First-principles data

[r²SCAN ΔSCF on r²SCAN+rVV10 geometries] amorphous SiO2 with a surface OH density of 4.1 nm⁻², surface O atom (bonded to Si, and to Ge of the adsorbate; 0.3 Å below the adsorbate-free surface's top heavy atom; one of 2 alike) beside the adsorbed product of the step O-H* + O-GeH3* → (O)2GeH2* + H2 (earlier: Ge2H6 binds at O-H and loses GeH3 as GeH4; GeH3 = germyl), adsorption density 0.69 nm⁻² (remark: its lab check passed, but had no case like this; one small patch, and a learned potential made the glass; the surface is metastable, as it has a lower form; the product may have lower forms): core-level O 1s binding energy (from the vacuum level of the adsorbate-free surface, calibrated to one measured line) = 537.80 eV, core-level O 1s binding-energy shift (relative to the substrate's own line) = -0.40 eV, initial-state part of the O 1s shift (relative to the substrate's own line) = -0.29 eV, final-state (screening) part of the O 1s shift (relative to the substrate's own line) = -0.11 eV
[PBEsol ΔSCF on r²SCAN+rVV10 geometries] HfO2(001) (monoclinic, clean surface), surface O atom (bonded to 2 Hf, and to Si of the adsorbate; level with the adsorbate-free surface's top heavy atom) beside intact adsorbed SiF4, adsorption density 0.95 nm⁻² (remark: its lab check passed, but had no case like this; the surface is metastable, as it has a lower form; at best metastable, as a reacted form is lower; a bond of the surface opens): core-level O 1s binding energy (from the vacuum level of the adsorbate-free surface, calibrated to one measured line) = 537.46 eV, core-level O 1s binding-energy shift (relative to the substrate's own line) = 1.28 eV